[DFT-PBEsol] ordered AuIn₀.₅Ga₀.₅Te₂ (I-42m, tetragonal) (remark: without LO-TO splitting): highest phonon wavenumber at q = 0 (without LO–TO splitting) = 199 1/cm
[DFT-PBEsol] CsLuO₂ (P6₃/mmc, hexagonal): CBM effective mass = 0.43 mₑ
[r²SCAN+D3(BJ)] PtS₄Se₂Ti₂ (P3m1, trigonal) (remark: without LO-TO splitting): highest phonon wavenumber at q = 0 (without LO–TO splitting) = 373 1/cm
[DFT-r2SCAN] Ba₂O₆SnTi (Fm-3m, cubic): unit-cell edge length a = 8.132 Å, crystal density = 6.635 g/cm³, avg. NN distance rNN = 2.173 Å, shortest center-to-vertex distance in the Ti coordination polyhedron = 1.985 Å, distance from titanium to the furthest atom in its first coordination sphere = 1.985 Å
[BEEF-vdW] AlFK₂O₂ (P-3m1, trigonal): volume = 13.5 Å3/atom
[DFT (LDA)] Te₄Zr (P4/mcc, tetragonal): volume = 29.3 Å3/atom
[DFT-PBEsol] ordered PbS₀.₂₅Se₀.₅Te₀.₂₅ (Cmmm, orthorhombic) (remark: without LO-TO splitting): highest phonon wavenumber at q = 0 (without LO–TO splitting) = 167 1/cm
[DFT-r2SCAN] delafossite CoO₂Pd, uniaxial [1-100] strain of +1.5%, laterally clamped: minimum optical phonon frequency ω_min at the Γ point (imaginary modes negative) = 161.2 1/cm
[DFT-HSE06] Pb₃SSnTe₃ (R3m, rhombohedral), uniaxial [0001] strain of +2%, laterally clamped: calculated direct band gap = 1.018 eV, strain energy = 1.525 meV atom⁻¹, uniaxial stress σ (positive in tension) = 0.712 GPa
[rSCAN] AsB₄N₂P (Pm, monoclinic): DOS within ~0.4 eV of EF = 0.021 states/eV per atom
[DFT-PBEsol] SbTe5 (P2/m), +2% biaxial strain in the (001) plane (remark: without LO-TO splitting): highest phonon wavenumber at q = 0 (without LO–TO splitting) = 143 1/cm
[DFT-HSE06] Cu₅Ta (P-62m, hexagonal): volume = 12.9 Å3/atom
[rVV10] CoLaSi₂ (Cmcm, orthorhombic): volume = 18.3 Å3/atom
[rMS-RPBEl] Sc4TiVPt6 (C2/m): DOS within ~0.4 eV of EF = 0.670 states/eV per atom, spin polarisation of the electronic states near the Fermi level = 6.96 %, maximum spin magnetic moment on a single atom = 2.381 Bohr magnetons
[DFT-r2SCAN] Mo₂NSn (P6₃/mmc, hexagonal): E_f = -0.02 eV/atom
[HSE12s] BaRh₂Sn (R-3m, rhombohedral), -1.5% axial strain in the [0001] direction: DOS within ~0.2 eV of EF = 0.336 states/eV per atom, mean magnitude of the group velocity on the Fermi surface = 6.658 10⁵ m/s, strain energy = 1.115 meV atom⁻¹, uniaxial stress σ (positive in tension) = -1.169 GPa